First-principles data

HgCu2GeTe2Se2 (C2) | r2SCAN+rVV10 (remark: without scattering by electrons) | lattice thermal conductivity along a at 300 K by the Boltzmann equation in r2SCAN 1.70 W/(m K) | lattice thermal conductivity along b at 300 K by the Boltzmann equation in r2SCAN 1.82 W/(m K) | lattice thermal conductivity along c at 300 K by the Boltzmann equation in r2SCAN 1.85 W/(m K) | mean lattice thermal conductivity with one isotope of each element at 300 K by the Boltzmann equation in r2SCAN 1.74 W/(m K) | lattice thermal conductivity in its best direction at 300 K by the Boltzmann equation in r2SCAN 1.89 W/(m K)
AlY3N2 (P63/mmc) | r2SCAN | width of the hyperbolic range of photon energy 0.39 eV | chroma C* 13 | lightness L* 69.3 | redness a* 7 | yellowness b* 11 | least plasma energy over polarisations 1.30 eV
A15 Cr | r2SCAN | net moment 0.00 μB/atom
Ba2CuO2Cl (R-3m) | HSE06 | calculated least direct gap 3.95 eV | calculated band gap with spin-orbit coupling 3.93 eV | density 4.47 g/cm³ | energy above competing phases -71 meV/atom
Bi2InTe (310) (P4/mmm) | r2SCAN+rVV10 | surface energy 0.41 J/m2
GaCu2Sc3 (P-3m1) | r2SCAN | volume 17.6 Å³/atom
NiV2O6 (P-1) | Boltzmann equation in the hybrid HSE06 (remark: without scattering by spins) | ratio of the lattice thermal conductivity in HSE06 at 300 K in the best direction to that in the worst 1.7 | lattice thermal conductivity in HSE06 at 300 K in the worst direction 3.25 W/(m K) | mean lattice thermal conductivity at 300 K by the Boltzmann equation in HSE06 4.45 W/(m K)
trirutile-type Ta2MgO6 | G0W0@r2SCAN | calculated excess of the least direct gap over the band gap by G0W0, before the exciton 0.05 eV